First-principles data

compound & space group & system & theory & remark & result \\
\hline
SiO$_{2}$ on the {0001} faces of 4H-SiC & - & C atom (bonded to 3 Si at 1.78 Å; 2.0 Å from the defect's centre; 3.2 Å into the 4H-SiC from the interface at the C face (000-1) of 4H-SiC) at a Si vacancy (charge -3; spin moment 1 μB; 3.8 Å into the 4H-SiC from the interface at the C face (000-1) of 4H-SiC) in a stack & r²SCAN ΔSCF on HSE06 geometries & atoms' shifts narrowly missed their lab check; one small model of the interface; the mean of any spin-split line & C 1s core-level shift relative to the same atom in the defect-free structure -3.16 eV \\
In-Zn-O in the amorphous phase (In:Zn at. ratio 1:2) & - & O atom (neighbours Zn at 1.94 Å (which has 4 O), Zn at 2.03 Å (3 O), In at 2.11 Å (5 O), Zn at 2.22 Å (5 O); 3.25 Å from the defect) at an O vacancy (charge 0; the missing O was bonded to 3 In and 2 Zn; nearest metals Zn at 1.6 Å, In at 1.9 Å, In at 2.4 Å, Zn at 2.4 Å and In at 2.7 Å) & HSE06 ΔSCF on r²SCAN geometries & not checked against measurements; a learned potential made the glass; includes a lasting rearrangement of the glass & O 1s core-level binding energy shift relative to the O average in the defect-free film -0.43 eV \\
GeO$_{2}$ glass & - & reaction Ge-O + HCl → Ge-Cl + H-O of one molecule with one Ge-O bond, mean over 3 typical bonds & PBE0-D3(BJ) on r²SCAN+rVV10 geometries & the same calculation in r2SCAN+rVV10 missed its lab check on reaction energies; a learned potential made the glass; at some sites the attacked bond doesn't fully break & E(product) − E(empty glass) − E(free molecule) 0.52 eV \\
non-crystalline SiC hydrogenated to 42 at.% H (cell formula Si$_{40}$C$_{44}$H$_{60}$) & - & reaction Si-H + H2S → Si-SH + H2 of one molecule with one Si-H bond, mean over 3 typical bonds & PBE0-D3(BJ) on r²SCAN+rVV10 geometries & barely checked against measurements; the glass is a bond-switching model; probably about 0.2 eV too low, to judge by coupled cluster on molecules & transition state energy E$_{TS}$ (referenced to the free gas and pristine glass) 2.35 eV; E$_{a}$ (from the molecule's lowest state next to the bond) 2.34 eV \\
Zn$_{4}$SeS$_{3}$ & P$\bar{4}$3m & Ag$_{\mathrm{Zn}}$, an ordered alloy & r²SCAN with HSE06 band edges + a polaron self-interaction correction & such peaks were too low in GaN; this method missed its lab check on levels & emission maximum assuming radiative electron capture by a center of charge 0 1.88 eV \\
gaseous SiCl3(NCO) & - & name: trichloro(isocyanato)silane & G0W0@ωB97X-D3(BJ)//ωB97X-D3(BJ) & - & negative of the energy of occupied level 7 relative to vacuum, counted from the highest, degenerate levels grouped 16.8 eV; negative of the energy of occupied level 8 relative to vacuum, counted from the highest, degenerate levels grouped 16.9 eV; negative of the energy of occupied level 9 relative to vacuum, counted from the highest, degenerate levels grouped 18.1 eV \\
ZrSiO$_{4}$ glass & - & reaction Si-O + NH3 → Si-NH2 + H-O of one molecule with one Si-O bond, at one 1.64 Å bond picked as typical, with the attacked Si bonded to 4 O, and the leaving O to 2 Si at an angle of 120° to the bond & r²SCAN+rVV10 & this method missed its lab check on reaction energies; a learned potential made the glass; other bonds change too; the search is unsure in glasses with a metal & E(product) − E(empty glass) − E(free molecule) 0.93 eV \\
Mg$_{3}$CdTe$_{4}$ & P$\bar{4}$3m & Ge$_{\mathrm{Te}}$, an ordered alloy & DD-RSH-CAM & spin-orbit coupling matters here, and is left out & charge-state transition level (+2/+4) referenced to the VBM 0.64 eV; charge-state transition level (+2/+4) under the CBM 2.71 eV; charge-state transition level (-1/0) referenced to the VBM 1.80 eV; charge-state transition level (-1/0) under the CBM 1.55 eV; charge-state transition level (-2/-1) referenced to the VBM 2.56 eV; charge-state transition level (-2/-1) under the CBM 0.80 eV \\
gaseous RhHCl3F & - & - & ωB97M-V//ωB97X-D3(BJ) & a species has a lower, rearranged form & ground-state spin multiplicity 3 \\
NiAl & Pm$\bar{3}$m & rhenium diffusing by the vacancy mechanism, on Al's site, paired with a vacancy of Al & r2SCAN & this method missed its lab check; an upper bound & activation energy of diffusion at a fixed vacancy concentration 1.97 eV \\
gas-phase ion-pair formation e⁻ + SnCl3(NHMe) → SnCl3⁻ + NHMe⁺ (rearranged) + e⁻ & - & - & CCSD(T)//ωB97X-D3(BJ) & not checked against measurements & thermochemical threshold at 0 K 4.68 eV \\
amorphous Ga-Zn oxide (Ga:Zn = 5:1) & - & O atom (bonded to 2 Ga and 1 Zn; to 2 Ga and 2 Zn without the defect; 2.08 Å from the defect) at an O vacancy (charge 0; the missing O was bonded to 3 Ga; nearest metals Ga at 1.5 Å, Ga at 1.6 Å, Ga at 2.2 Å, Ga at 3.1 Å and Zn at 3.5 Å) & LAK on r²SCAN geometries & such values missed their lab check; a learned potential made the glass & ¹⁷O NMR quadrupolar coupling parameter C_Q 4.37 MHz \\
4H-SiC & - & N$_{\mathrm{i}}$-N$_{\mathrm{C}}$ pair, 4H polytype, charge +1, Cs symmetry, local vibrational mode: the 3rd highest of 5, mostly of atoms other than the defect's N and N & RPBE at r²SCAN's lattice & - & harmonic frequency 1018 cm-1 \\
interstitial H near the interface of HfSiO4 on Si(001) & - & 7.9 Å into the Si from interface 2, the lower (001) face of Si against HfSiO4, bonded to 2 Si at charge +1, bonded to 1 Si at charge -1 & HISS & one site in one model; shallow levels aren't counted & ground-state charge state in the p-type limit (E$_{F}$ at the Si VBM) 1 e; stable charge state with the Fermi level at the conduction band minimum of Si -1 e \\
P42/nmc tetragonal ZrO$_{2}$, K on 6.25% of cation sites, compensating O vacancies on 4.69% of O sites & - & stress-free, one quasi-random Zr30K2O61 cell & LDA & not checked against measurements; the tetragonal cell is distorted, and is tetragonal only on average; nearer to cubic than to tetragonal & shortest pseudocubic lattice parameter 5.077 Å; b$_{pc}$ (a$_{pc}$ ≤ b$_{pc}$ ≤ c$_{pc}$) 5.079 Å; length of the longest pseudocubic cell edge 5.103 Å \\
reaction 5 Mo(CO)6(g) + 3/2 Si2Cl6(g) + 9/2 H2(g) → Mo5Si3(s) + 30 CO(g) + 9 HCl(g) & - & - & r²SCAN+rVV10//rev-vdW-DF2 & this method missed its lab check, putting depositions too far uphill & reaction energy (electronic) 29.84 eV; thermodynamic driving force as ΔG of reaction at 200 °C, each gas at 1 bar 8.89 eV; thermodynamic driving force as ΔG of reaction at 300 °C, each gas at 1 bar 4.88 eV; thermodynamic driving force as ΔG of reaction at 400 °C, each gas at 1 bar 0.93 eV \\